monoclinic hafnia (P21/c, No. 14), substitutional N on the O site neighboring substitutional Al on the Hf site, in its lowest form at each charge; r2SCAN (remark: not checked against measurements); relaxation volume (charge state +2, electron reservoir at the VBM): -1.5 Å³; Ω_rel for q = +2 with E_F at the conduction-band minimum: 0.2 Å³; ∂E^f/∂ε_biax, (001) plane, tensile ε > 0, q = +2, E_F = VBM: -76 meV/%; dE_f/dε (uniaxial stress ∥ [100], tensile ε > 0, q = +2, E_F = E_VBM): -29 meV/%
4H-silicon carbide, substitutional F on the C site neighboring substitutional As on the Si site, in its lowest form at each charge; r2SCAN (remark: not checked against measurements); V_rel (q = 0): 9.2 Å³; strain derivative of the formation energy in charge state 0 under tensile biaxial strain in the (001) plane: -62 meV/%; dE_f/dε for uniaxial stress ∥ [100] (ε > 0 in tension, q = 0, min. over orientations): -99 meV/%; maximum ∂E_form/∂ε over orientations, uniaxial tension along [100] with lateral relaxation, charge state 0: 106 meV/%
silicon-I, Os at a substitutional site, in its lowest form at each charge; HSE06; V_rel (q = 0): -1.8 Å³; strain derivative of the formation energy in charge state 0 under tensile biaxial strain in the (001) plane: 14 meV/%; ∂E_form/∂ε for [110] uniaxial loading with free lateral relaxation, tensile strain positive, charge 0: 6 meV/%
wurtzite AlN (P63mc), Fe on Al's site, in its lowest form at each charge; HSE06 (remark: not checked against measurements); relaxation volume (charge state +1, electron reservoir at the VBM): 1.3 Å³; Ω_rel for q = +1 with E_F at the conduction-band minimum: 8.3 Å³; ∂E^f/∂ε_biax, (001) plane, tensile ε > 0, q = +1, E_F = VBM: -1 meV/%; dE_f/dε (uniaxial stress ∥ [100], tensile ε > 0, q = +1, E_F = E_VBM): 0 meV/%
monoclinic InGaZnO4 (IGZO) (P2/m, No. 10), O self-interstitial neighboring substitutional Al on the Ga site, with its cations ordered, in its lowest form at each charge; DD-r²SCAN (remark: not checked against measurements); V_rel (q = 0): 6.5 Å³; strain derivative of the formation energy in charge state 0 under tensile biaxial strain in the (001) plane: -9 meV/%; ∂E_form/∂ε for [100] uniaxial loading with free lateral relaxation, tensile strain positive, charge 0: -28 meV/%